DFT results

SmScSi (I4/mmm); r²SCAN+SOC; D(E) averaged from about 0.2 eV below to about 0.2 eV above E_F: 1.781 states/eV per atom; maximum local spin moment: 5.366 μ_B; magnitude of the largest atomic orbital magnetic moment: 0.621 μ_B
(100) FeMnYSi2 surface (#119), 5.8 Å thick; DFT-LDA; D(E) averaged from about 0.2 eV below to about 0.2 eV above E_F: 0.873 states/eV per atom; spin polarisation of the electronic states near the Fermi level: -18.37 %; maximum local spin moment: 2.521 μ_B
Sr4SnP (P4/mmm), (101) surface, 8.7 Å film; r2SCAN meta-GGA; D(E) averaged from about 0.2 eV below to about 0.2 eV above E_F: 0.477 states/eV per atom
PdMgF4, (010) film, thickness ≈ 13 Å, indexed as {110} in the underlying tetragonal cell, H substituted for the outermost F; SG4; D(E) averaged from about 0.2 eV below to about 0.2 eV above E_F: 0.676 states/eV per atom